| Compound | Symmetry | Theory | Elastic constant (C44) [GPa] | Elastic constant (C55) [GPa] | Elastic constant (C66) [GPa] |
|---|---|---|---|---|---|
| Y$_2$Pt$_5$Au | Pbam | r2SCAN | 90.4 | 90.9 | 51.7 |